Compound; Symmetry; Functional; Remark; Alloy formation enthalpy from the Fm-3m parent compounds LaPo and LaTe [meV per atom]
La2PoTe; P4/mmm; LAK; doubtful: it includes the strain energy of another functional's geometry; 8.197